Calculated properties

## PbGe in F-43m, (110) surface, 6.8 Å film
PET-OMat-S (machine-learned potential) results
surface energy: 0.44 J/m²

## FeCo in Imma, (001) face, 15.9 Å slab
SevenNet-l3i5 (machine-learned potential) results
surface energy: 2.55 J/m²